Computed values

With LDA, we obtain for tetragonal CrAl3 (space group I4/mmm) (+2% uniaxial deformation along [001]) (remark: not the ground state) a volume of 14 Å³/atom.
Calculations on monoclinic Cs4MgCdPb2 (space group C2/m) with PET-MAD-S 1.6+D3(BJ) (machine-learned potential) yield an energy of formation of -0.2 eV/atom.
With r²SCAN, we obtain for hexagonal Rb2AgCuTe2 (space group P-6m2) (using the K2AgCuTe2 cell parameters) an elastic Debye temperature of 207.8 K.
Calculations on trigonal Lu2Ge2O5 (space group P-3m1) with rev-vdW-DF2 yield a lowest optical phonon at the zone centre (negative if imaginary) of -179.8 cm⁻¹, an onset of strong absorption (10 per μm) of 2.300 eV, a reflectance at 589 nm of 24.54 %, a refractive index at 589 nm of 2.911, an extinction coefficient at 589 nm of 0.366 and a refractive index at 193 nm of 2.026.